At the r2SCAN+rVV10 level, the band of the O-H stretch of hydrogen-bonded OH bonded to Si (the higher in wavenumber of 2 such; one mode per cell) at the reacting site before the step Ge-O-H* + Hf(NMe2)4 → Ge-O-Hf(NMe2)3* + HNMe2 (earlier: GeCl4 binds at O-H and loses Cl as HCl, then H2O replaces the grafted group's Cl with OH, releasing HCl (three times)) on α-cristobalite SiO2(101) surface with 4.9 single silanol groups per nm² (cell area 1.6 nm²) shows a mean length of the stretching bonds of 0.971 Å, a Cartesian force constant between the bond's two atoms (along the bond) of 45.0 eV/Å² and a hydrogen-bond length from H to O of 1.96 Å.